| Compound | Space group | Case | Method | Remark | Result |
|---|---|---|---|---|---|
| FeCoB | Ima2 | -1% biaxial strain in the (001) plane | PET-OMat-S (machine-learned potential) | - | E(ε) − E(0) 2.438 meV per atom; mean in-plane normal stress in the tension-positive convention -4.422 GPa |
| W<sub>3</sub>MoO<sub>12</sub> | #99 | under biaxial strain of -1.5% in the (001) plane | DFT-PBEsol | - | mean in-plane normal stress in the tension-positive convention -6.603 GPa |
| In2NSb | P3m1 | - | PW91 | - | formation energy 0.23 eV/atom |
| InB5N6 | P-6m2 | - | PET-OMat-S (machine-learned potential) | doubtful: it includes the strain energy of another functional's geometry | formation energy 0.37 eV/atom |
| TiMoCo<sub>6</sub> | #187 | - | MACE-MPA-0 (machine-learned potential) | - | Hill shear modulus 90.20 GPa; VRH-averaged elastic modulus E 234.7 GPa; C<sub>11</sub> 342.1 GPa; C<sub>12</sub> 139.6 GPa; C<sub>13</sub> 115.0 GPa; C<sub>33</sub> 348.4 GPa |
| W<sub>3</sub>MoS<sub>3</sub>Se<sub>5</sub> | #8 | under biaxial strain of -1.6% in the (100) plane | PBE+D3(BJ) | - | lattice parameter a 25.85 Å; length of lattice vector b 3.179 Å; unit-cell parameter c 5.505 Å; mass density 8.553 g/cm^3; average distance from each atom to its closest neighbor 2.450 Å; minimum distance from S to its nearest neighbors 2.395 Å |
| Nb<sub>4</sub>C<sub>3</sub> | #166 | - | DFT-PBEsol | - | near-Fermi-level density of states (DOS, window half-width ≈ 0.2 eV) 0.388 states/eV per atom |
| ZrW<sub>2</sub>MoN<sub>4</sub> | #156 | +2% axial strain in the [11-20] direction | PET-OMAD-S (machine-learned potential) | - | volume 10.5 Å³/atom |
| Cu<sub>2</sub>NiSn | #38 | under biaxial strain of +1% in the (001) plane | DFT-PBEsol | - | near-Fermi-level density of states (DOS, window half-width ≈ 0.2 eV) 0.432 states/eV per atom; E(ε) − E(0) 1.549 meV per atom; mean in-plane normal stress in the tension-positive convention 2.019 GPa |
| TiTaC | #74 | - | PET-OMAD-S (machine-learned potential) | - | volume 13.4 Å³/atom |
| Ga<sub>2</sub>AlBSb<sub>4</sub> | #160 | - | PET-OMat-S (machine-learned potential) | - | Hill shear modulus 30.21 GPa; VRH-averaged elastic modulus E 76.08 GPa; C<sub>11</sub> 92.98 GPa; C<sub>12</sub> 31.96 GPa; C<sub>13</sub> 28.29 GPa; C<sub>33</sub> 112.2 GPa |
| TbCuIn | #189 | under biaxial strain of -0.75% in the (0001) plane | PET-OMat-S (machine-learned potential) | - | volume 21.2 Å³/atom |
| Si<sub>3</sub>CGe<sub>2</sub> | #156 | - | DFT-PBE | - | near-Fermi-level density of states (DOS, window half-width ≈ 0.2 eV) 0.129 states/eV per atom |
| BaSnTi2O6 | P4/mmm | - | DFT-r2SCAN | doubtful: it includes the strain energy of another functional's geometry | formation energy -2.90 eV/atom |
| cubic perovskite CaHfO<sub>3</sub> | #221 | - | DFT-PBE | doubtful | directional harmonic mean hole mass ⟨1/m<sub>h</sub>*⟩⁻¹ 1.297 m0 |
| Sc<sub>3</sub>GaO<sub>6</sub> | #146 | - | DFT (LDA) | - | CBM effective mass 1.79 m0 |